With r2SCAN+U+rVV10, we obtain for cesium hexabromotungstate(IV) (#225) a rate of change of the band gap with pressure of -73.5 meV/GPa, a calculated dE_g/d ln V of 1.15 eV, a calculated derivative of the smallest direct gap with respect to ln V of 0.68 eV, a d ln μ/d ln V of the magnetic moment μ of 0.05 and a K of 15.6 GPa.
With DFT (r2SCAN), we obtain for Sr2Pb3O8 (C2/m) a modulus of rigidity of 34.6 GPa, an elastic modulus of 92.6 GPa, a lateral contraction ratio ν of 0.34, a calculated density of 7.20 g cm⁻³, a K of 92.6 GPa and a universal anisotropy index A^U of 0.58.